Simulation summary

With r²SCAN+rVV10, we obtain for a shorted capacitor of polar (Pca21) Hf0.5Zr0.5O2 (001) between Cr(110) electrodes (8 cation planes thick, ordered alloy, bcc Cr strained to fit the film, abrupt single-domain model, polarization counted from cubic fluorite, polarized from bottom to top, with one O moved from the film's outermost layer into the electrode at the top interface, one per 79 Å², neutral cell, planes counted from the interface that the polarization points away from) (remark: not checked against measurements; the electrode is strained by up to 5.4%) a PDOS of cation plane 7 at the Fermi level of 0.0096 per eV per cation and a PDOS of cation plane 8 at the Fermi level of 0.18 per eV per cation.
Calculations on a shorted capacitor of polar (Pca21) Hf0.5Zr0.5O2 (111) between Rh(111) electrodes (10 cation planes thick, ordered alloy, fcc Rh strained to fit the film, abrupt single-domain model, polarization counted from cubic fluorite, planes counted from the interface that the polarization points away from) with r²SCAN+rVV10 (remark: not checked against measurements) yield a PDOS of cation plane 7 at the Fermi level of 9.5e-06 per eV per cation, a PDOS of cation plane 8 at the Fermi level of 0.00020 per eV per cation, a PDOS of cation plane 9 at the Fermi level of 0.0043 per eV per cation and a PDOS of cation plane 10 at the Fermi level of 0.078 per eV per cation.